Computed values

Task: estimate the HSE06 hybrid DFT result for Nb2Co2GaBi (space group I-42d).
Answer: volumetric mass density 9.709 g/cm3, average nearest-neighbor distance ⟨d_NN⟩ 2.461 Å, length of lattice vector a 5.846 Å, unit-cell edge length c 11.66 Å and average nearest-neighbor distance at the 4-coordinate Bi site 2.568 Å

Q: What does HSE06 hybrid DFT give for rhombohedral Cd2AlBiO6 (space group R3, #146)?
A: The volumetric mass density is 7.910 g/cm3, the average nearest-neighbor distance ⟨d_NN⟩ is 2.004 Å, the length of lattice vector a is 5.444 Å, the unit-cell edge length c is 13.66 Å and the average nearest-neighbor distance at the 6-coordinate Al site is 1.940 Å.